Calculated properties

We ran HSE06-D3//r2SCAN+rVV10 on OH adsorbed on hydroxylated monoclinic ZrO2(001), with 7.5 bridging OH per nm² (molecularly adsorbed at 0.93 per nm²) (remark: not checked against measurements) and found that its E_ads (negative for stable adsorption) is -1.16 eV. We ran transition-state theory on RPBE with r2SCAN+rVV10's prefactor on a lone Nb adatom on stepped Au(111) at the B step (triangular microfacet) (remark: the same calculation in r2SCAN+rVV10 missed its lab check on barriers) and found that its per-path rate constant for adatom hopping on the terrace at 25 °C is 7.4e+09 s⁻¹, its per-path rate constant for adatom hopping on the terrace at 100 °C is 2.4e+10 s⁻¹ and its per-path rate constant for adatom hopping on the terrace at 250 °C is 8.9e+10 s⁻¹. We ran r2SCAN on HSE06 geometries on N on O's site next to interstitial Li in α-quartz SiO2 (P3221) (charge -1, spin 1/2, about C1 symmetry, nucleus: O with 2 Si at 1.62 to 1.71 Å, 1.71 Å from the atom with the most spin) (remark: this charge is never the stable one) and found that its ¹⁷O NQCC is -3.57 MHz and its ∫(ρ↑ − ρ↓) dV over the atom's Voronoi cell is 0.149 electrons. When vacancy-mediated Ca diffusion in trigonal Ta2C (No. 164) (at a Ta lattice site with a paired Ta vacancy, rich limits bounded by the pure elements or by spontaneously forming vacancies, no competing compounds included) is calculated with RPBE on r2SCAN geometries (remark: the same calculation in r2SCAN missed its lab check; diffusion in real samples may be far faster), the Ta-rich activation energy for diffusion via equilibrium vacancies is 7.91 eV and the C-rich activation energy for diffusion via equilibrium vacancies is 6.92 eV. When the P–P complex (P(N)–P(N)) in wurtzite GaN (No. 186) (charge +1, spin 1/2, about Cs symmetry, nucleus: Ga with 4 N at 1.93 to 1.95 Å, 5.04 Å from the atom with the most spin, mean of 2 alike) is calculated with DD-PBE0 on HSE06 geometries (remark: this charge is never the stable one), the ⁶⁹Ga quadrupole coupling constant is -5.51 MHz and the ∫(ρ↑ − ρ↓) dV over the atom's Voronoi cell is 0.004 electrons. When the reaction Si-N + HCl → Si-Cl + H-N of one molecule with one Si-N bond in amorphous-phase Si4O5N2 (attack at Si bearing 2 O and 2 N, one 1.73 Å bond chosen as representative, leaving N attached to 3 Si with its other bonds 123° and 125° from it) is calculated with transition-state theory on r2SCAN+rVV10 (remark: not checked against measurements; a learned potential made the glass; may be several orders of magnitude too high; rough, as the saddle's unstable mode wasn't resolved; the attacked bond doesn't fully break; a higher saddle may lie on the way; no tunnelling or back reaction), the decadic logarithm of the rate coefficient in s⁻¹ for a molecule in the site neighbouring the bond at 25 °C is 0.9 and the base-10 logarithm of the per-bond reaction rate in s⁻¹ under equilibrium with the gas phase (p = 1 bar, T = 25 °C) is -14.2. When an In atom (bonded to 5 O; 3.48 Å from the defect) at an O vacancy holding one H (charge -1; as H on metal; the missing O was bonded to 3 In; nearest metals In at 1.8 Å, In at 2.1 Å, In at 2.7 Å, In at 3.5 Å and In at 3.6 Å) in In-Zn-O in the amorphous phase (In:Zn at. ratio 2:1) is calculated with LAK on r2SCAN geometries (remark: such values missed their lab check, which had only other elements; a learned potential made the glass; it may ionize in a larger cell; metals trap two of the electrons, and in HSE06 such forms are almost never as stable as charge +1), the ¹¹⁵In quadrupolar coupling constant C_Q is 85 MHz. When the Hf–Zn complex (Hf(In)–Zn(Ga)) in monoclinic InGaZnO4 (No. 10) (Ga and Zn ordered in rows, charge +1, spin 1/2, on the In site with 6 O at a mean 2.19 Å, about Cs symmetry, nucleus: O with 1 Ga at 1.94 Å and 2 Zn at 2.05 Å, with the most spin) is calculated with DFT-HSE06, the p-orbital spin population in the atom's PAW sphere is 0.671 electrons.